Computed values

PbHgS2 in R3m by rev-vdW-DF2 (remark: doubtful) → average electron effective mass 0.25 m_e
Al5 As2 P3 in R3m, rhombohedral, (0001) in-plane biaxial strain of +4.5%, no out-of-plane cell relaxation by PBE+D3(BJ) → average electron effective mass 0.36 m_e
MgAl2SiO6 in P-3m1, +1.5% biaxial strain in the (0001) plane by PBEsol+D3(BJ) → average electron effective mass 0.45 m_e
ZrSnCl8 in P2 by GLLB-SC (remark: doubtful) → average electron effective mass 3.55 m_e
Al4P3As in R3m, +4.5% shear strain between [0001] and [11-20] by PBE+D3(BJ) → average electron effective mass 0.34 m_e
Ge3 N8 Si3 in R3, rhombohedral by PBEsol+D3(BJ) → average electron effective mass 0.36 m_e
CdMgGa4O8 in F-43m by DFT (PBEsol) → average electron effective mass 0.24 m_e
Hf2 In2 O7 in C2/m, monoclinic by DFT-LDA → average electron effective mass 0.46 m_e
AgAu3S2 in C2/m by DFT (PBE) (remark: doubtful: the gap is so narrow that the bands may be inverted) → average electron effective mass 0.31 m_e
Mg1 Te4 Y2 in P6̄m2, hexagonal, biaxially strained by +2% in the (0001) plane by r2SCAN meta-GGA → average electron effective mass 0.99 m_e
Al1 N2 Sc1 in P3m1, trigonal, P = 5 GPa by DFT (PBE) (remark: doubtful) → average electron effective mass 0.81 m_e
Ge3 N8 Sn3 in R3̄m, rhombohedral by PBE+D3(BJ) → average electron effective mass 0.13 m_e
S1 Se3 W2 in C2/m, monoclinic by rev-vdW-DF2 (remark: doubtful) → average electron effective mass 0.50 m_e
Cd1 Mg2 Se8 Zn5 in R3m, rhombohedral, in the Mg₂CdZn₅S₈ lattice by DFT (PBE) → average electron effective mass 0.13 m_e
vacancy-ordered double perovskite rubidium hexabromostannate(IV), biaxially strained by -0.5% in the (110) plane by GLLB-SC → average electron effective mass 0.46 m_e
Al3 As5 Ga3 Sb1 in Cm, monoclinic, (001) in-plane biaxial strain of +2%, no out-of-plane cell relaxation by r2SCAN meta-GGA → average electron effective mass 0.09 m_e
Be1 Cd1 Se2 Te2 Zn2 in Cmm2, orthorhombic by DFT (PBE) → average electron effective mass 0.11 m_e
Ba4 Hf1 O12 Zr3 in P4/mmm, tetragonal by r2SCAN meta-GGA → average electron effective mass 0.53 m_e
Mo3 S8 W1 in P6̄m2, hexagonal by DFT (PBE) → average electron effective mass 0.64 m_e
Ba1 O6 Pb1 Sn1 Ti1 in P4₂/mmc, tetragonal by DFT (PBE) (remark: doubtful) → average electron effective mass 0.63 m_e
Al1 Cu2 Ga1 O4 in P3̄m1, trigonal by DFT (PBEsol) → average electron effective mass 0.54 m_e
B4 Ca1 Li8 O12 Sr1 in P2/m, monoclinic by DFT (PBEsol) → average electron effective mass 0.60 m_e
Mg1 O6 Zn5 in Cm, monoclinic, +3.6% axial strain in the [001] direction by DFT (PBE) → average electron effective mass 0.18 m_e
BaCaCu4O4 in I-4m2 by DFT-LDA → average electron effective mass 0.37 m_e
cubic perovskite magnesium titanium trioxide by DFT (PBE) → average electron effective mass 0.31 m_e
Hg1 S6 Zn5 in P3m1, trigonal by DFT (PBEsol) → average electron effective mass 0.15 m_e
Ge2 O6 Sn1 in C2, monoclinic, (010) in-plane biaxial strain of +2%, no out-of-plane cell relaxation by DFT (PBE) → average electron effective mass 0.43 m_e
In1 N4 Sc3 in C2/m, monoclinic, biaxially strained by -0.5% in the (001) plane by DFT (PBEsol) → average electron effective mass 0.35 m_e
Ba2 O6 Sn1 Ti1 in P4/mmm, tetragonal, biaxially strained by +1% in the (110) plane by DFT (PBEsol) (remark: doubtful) → average electron effective mass 0.65 m_e
α-quartz silicon(IV) oxide in P3₂21, trigonal, P = 4.5 GPa by DFT-LDA → average electron effective mass 0.48 m_e [experiment: SiO2 (amorphous): electron mass = 0.5 m_e (film, tunnelling effective mass, thermally grown thin oxide, Fowler-Nordheim tunnelling)]
periclase (magnesium monoxide) by WC → average electron effective mass 0.34 m_e
Bi1 Nb1 O6 Pb2 in Amm2, orthorhombic, +1% axial strain in the [001] direction by DFT (PBE) (remark: doubtful: the k-points may have missed a band edge, or a crossing of bands) → average electron effective mass 0.64 m_e